Calculated properties

Task: estimate the r2SCAN+D3(BJ)+SOC result for Hf3S4Se2 in P31m.
Answer: effective mass of electrons 0.57 m_0

Q: What does rVV10 give for AsSe2 in C2/m?
A: The effective mass of electrons is 0.23 m_0.

Q: What does HISS give for ordered W0.6Mo0.4SSe in Cm (remark: doubtful)?
A: The effective mass of electrons is 0.58 m_0.

Q: What does HISS give for ordered Mg0.6Hg0.4Se in I-4m2?
A: The effective mass of electrons is 0.17 m_0.